DFT results

Compound	Case	Method	Minimum bond distance r_min(Al–Cl) [Å]	Al-Cl bond length (max) [Å]	Bonded Al–C distance [Å]	Shortest adsorbate–surface Al–Ir distance [Å]	Al-Ir bond length to surface (max) [Å]	z − z(top heavy atom of the adsorbate-free surface) [Å]
bare Ir(111)	Al atom (bonded to 2 Cl and C, and to 3 Ir of the surface) of intact adsorbed AlMeCl2, coverage 0.98 per nm²	r²SCAN+rVV10	2.11	2.24	2.27	2.44	2.92	2.1